First-principles data

Calculations on ScPd4Cd3 (space group I4/mmm) with DFT (r2SCAN) yield a formation energy of -0.61 eV per atom.